First-principles data

1. Cd₂AsCl (space group I4̄2d): HSE06 volume per atom 30.0 Å³/atom
2. MgCeCo₂P₂ (space group P3̄m1): GGA-PBEsol crystal density 6.567 g/cm³, mean NN distance 2.425 angstrom, cell parameter a 3.934 angstrom, cell length c 6.495 angstrom, ⟨d⟩ from the Ce site to its 14 NNs 3.119 angstrom
3. Ag₃VO₄ (space group Imm2): HSE06 computed minimum direct energy gap 1.594 eV
4. Fr₂CuAgTiSe₄ (space group C222): PET-MAD-S 1.6+D3(BJ) (machine-learned potential) volume per atom 29.7 Å³/atom
5. CaPbCl₄ (space group P4/mmm): GGA-PBEsol Debye temperature ΘD from the average sound velocity 200.4 K
6. CsNbF₃ (space group Pm3̄m): GGA-PBEsol volume per atom 16.2 Å³/atom
7. In2Al2PAs3 (space group Cm): r²SCAN (remark: without LO-TO splitting) highest optical phonon frequency at Γ 367 cm^-1
8. ordered Hf₀.₅Zr₀.₅SnAs (space group P4mm): SevenNet-l3i5 (machine-learned potential) lowest optical phonon frequency at Γ (imaginary shown as negative) 53.31 cm^-1
9. Rb₂TiF₄Cl₂ (space group C2/m): GGA-PBEsol computed energy gap 3.39 eV
10. MoNbCN (space group P21/m): GGA-PBEsol formation energy per atom -0.54 eV per atom
11. NaAlTe₂ (space group P4̄m2): mTASK electron band mass 0.29 m0
12. Sc5RuAl4 (space group P4/mmm): r²SCAN cell parameter a 3.328 angstrom, cell length c 16.78 angstrom, crystal density 3.876 g/cm³, mean NN distance 2.877 angstrom
13. Sc₂InN₃ (space group C2/c): r²SCAN computed minimum direct energy gap 1.911 eV
14. Ba2CuAgCd2S5 (space group Cm), +0.75% biaxial strain in the (001) plane: MACE-MPA-0+D3(BJ) (machine-learned potential) lowest optical phonon frequency at Γ (imaginary shown as negative) 41.37 cm^-1
15. PdIr₂Si₂ (space group P3̄m1): GGA-PBEsol Drude plasma frequency for light polarized in the basal plane 5.063 eV, bare c-axis plasma frequency ωp,c 4.907 eV, mean ρ0 × λ over crystal directions 11.92 10⁻¹⁶ Ω m², in-plane ρλ product 10.67 10⁻¹⁶ Ω m², out-of-plane (c-axis) ρλ product 15.57 10⁻¹⁶ Ω m²
16. In₃Ga₂Al₂As₇ (space group I4̄m2): GFN1-xTB (tight binding) (remark: doubtful: the cell isn't fully relaxed) volume per atom 24.2 Å³/atom